Calculated properties

tetragonal BaZrN$_2$ in I-42d, no. 122 by LDA (VWN) (remark: doubtful: it includes the strain energy of another functional's geometry) => relative total energy (P4/nmm phase taken as zero) 100.4 meV per atom
trigonal BaMgO$_2$ in P3$_1$21, no. 152 by PET-OMat-S (machine-learned potential) => relative total energy (P4/nmm phase taken as zero) 7.99 meV per atom